r2SCAN on HSE06 geometries gives Mn on the Hf site (MnHf) in monoclinic hafnium dioxide (P2_1/c) (charge +1, spin 2, about C1 symmetry) (remark: the ground state is unsure) a net spin magnetization summed over all Hf sites of 0.00 electrons, a net spin magnetization summed over all Mn sites of 2.89 electrons and a net spin magnetization summed over all O sites of 1.11 electrons.